Calculated properties

[r2SCAN+rVV10] Cs2PdSe2 in Cmc21: theoretical band gap = 1.10 eV
[r²SCAN] TlY(TeO3)2 in P21/c: volume = 17.8 Å³ per atom
[r²SCAN] Mg3Pt4Sb4 in P-43m: least plasma energy over polarisations = 5.36 eV, share of sunlight that a flat surface absorbs = 30 %, plasmonic quality −ε1/ε2 at 633 nm = 2.45, reflectance at 633 nm = 79 %, transmittance of daylight through a film 10 nm thick = 71 %
[r2SCAN, of the electrons alone, at long wavelengths] Ca₈Si₁₉O₄₀F₁₂ in P1, #1: refractive index = 1.512, birefringence = 0.010
[PBEsol, fully quasi-harmonic] Al₃ZnCu₅ in P6̄2m, #189: mean linear thermal expansion at 300 K in the full quasi-harmonic approximation by PBEsol = 18.3 10⁻⁶/K
[HSE06] NbBa₂TlO₆ in Fm3̄m, #225: energy of formation = -2.40 eV per atom
[r2SCAN, for the best-conducting or the mean polarisation] AlGaCa in Pnma, #62: energy of the lowest plasmon for the best-conducting or the mean polarisation = 13.20 eV
[r²SCAN] YSr₂AgS₄ in Cmmm, #65: net moment = 0.00 μB per atom
[r2SCAN with independent particles and G0W0's gap, where absorption reaches 1 per μm] orthorhombic arsenic(V) oxide, gap: G0W0, wavelength: 230, thickness: 500 (remark: 0.86 eV above the gap): photon energy at which absorption reaches 1 per μm = 5.55 eV
[r2SCAN, from the optical spectrum] GeNbS₄ in Pm, #6: plasma energy of the free electrons = 2.77 eV
[r²SCAN] ZnLi₂Si₃ in P3m1, #156: energy of formation = -0.14 eV per atom
[r²SCAN] CsSbF6 in R-3: net moment = 0.00 μB per atom
[r2SCAN, for the best-conducting or the mean polarisation] Ga₄Na in I4/mmm, #139, wavelength: 221, thickness: 10 (remark: above a zero of ε1 at 1.38 eV that is too damped to count): energy of the lowest plasmon for the best-conducting or the mean polarisation = 13.31 eV
[r²SCAN] NaSeCN in R3m, #160: net moment = 0.00 μB per atom
[PBEsol] ZnTc₂Si₂ in I4/mmm, #139: density = 8.03 g/cm³, states at Fermi level = 0.67 per eV per atom
[r²SCAN] CdAg₂Th in Fm3̄m, #225: net moment = 0.00 μB per atom
[r2SCAN+rVV10] MgBF₅ in C2/c, #15: density = 2.75 g/cm³, energy above competing phases = 17 meV/atom, cohesive energy = 5.21 eV/atom
[r²SCAN] Ti₃MgN₄ in R3̄m, #166: energy of formation = -1.74 eV per atom
[r2SCAN with independent particles and HSE06's gap, where absorption reaches 1 per μm] KCuZrS3 in Cmcm (remark: by direct transitions alone, 0.05 eV above the indirect gap): photon energy at which absorption reaches 1 per μm = 1.54 eV
[r²SCAN] ordered K₂.₅Li₀.₅Sb in P6₃/mmc, #194, gap: HSE06, wavelength: 589, thickness: 50: theoretical Kane energy of the transition across the least direct gap = 0.00 eV
[r²SCAN] ordered Ga₀.₅Al₁.₅O₃ in Pna2₁, #33: net moment = 0.00 μB per atom
[r2SCANh] GeSiSbP3 in Pnma: net moment = 0.00 μB per atom
[r²SCAN] NaPd2Zn3 in P6/mmm: energy of formation = -0.41 eV per atom
[r²SCAN] TiScB₄ in P6/mmm, #191: density = 4.07 g/cm³, energy above competing phases = 2 meV/atom, cohesive energy = 6.59 eV/atom, states at Fermi level = 0.24 per eV per atom
[r²SCAN] CaScPd2 in P4/mmm: net moment = 0.00 μB per atom
[r²SCAN] W₄NaO₈ in I4/m, #87: net moment = 0.00 μB per atom
[r²SCAN] BiHgLi in F4̄3m, #216: volume = 26.4 Å³ per atom
[PBE] Co₂ScB₂ in I4/mmm, #139: theoretical band gap = 0.00 eV
[PBEsol] Al₂TiMg in P4/mmm, #123: volume = 16.6 Å³ per atom
[r2SCAN+rVV10] NH4NaI2 in F-43m: lowest optical vibration = 40 cm⁻¹, highest vibration at Γ, with the longitudinal shift = 3283 cm⁻¹, frequency of Na in step with its own copies = 69 cm⁻¹
[r²SCAN] Hf₃HF₁₁ in Iba2, #45: energy of formation = -3.69 eV per atom
[r²SCAN] Al₇ScMg₅Si₅N₁₈ in P1, #1: energy of formation = -1.49 eV per atom